DFT results

[DFT-HSE06] ZnAu2MgBa, (100)-oriented slab, approx. thickness 9 Å, Cd instead of the outermost Au: WF = 3.07 eV
[DFT-PBEsol] OsMgO4, (010)-oriented slab, ~13 Å thick ({110} of the parent tetragonal lattice), outermost O replaced by S: WF = 5.36 eV
[DFT-r2SCAN] Ta2W3 (R-3m), (0001) surface, 13.9 Å film: WF = 3.96 eV
[DFT-PBEsol] SnAuPdSb (P3m1, trigonal), (11-20) facet, 8.4 Å slab: WF = 4.64 eV
[EV93] Mg2Si (Pnma), (001) surface, 8.0 Å film: WF = 3.16 eV
[DFT-HSE06] Pt2La3Ca (Pmc2_1, orthorhombic), (110) facet, 8.6 Å slab: WF = 2.58 eV
[DFT-r2SCAN] Rh2Si (Pnma), (001) surface, 11.1 Å film: WF = 4.73 eV
[DFT (LDA)] PtCo2, (001)-oriented slab, thickness ≈ 11 Å: WF = 5.44 eV
[DFT-HSE06] Fe2Ti4As3, (010)-oriented slab, t_film ≈ 11 Å, surface ∥ parent {10-10}_hex, Hf replacing the outermost Ti (remark: doubtful): WF = 3.70 eV
[DFT-HSE06] Pd2Cr2C (R-3m, rhombohedral), (10-11) facet, 9.6 Å slab (remark: doubtful): WF = 4.36 eV
[DFT-HSE06] Ta2WMo2S10, neutral W-on-Ta antisite (site 1 of 2) in a sheet, 30-atom cell: WF = 6.10 eV
[DFT-r2SCAN] Ga2PtBa (R-3m, rhombohedral), (11-20) facet, 4.3 Å slab: WF = 2.70 eV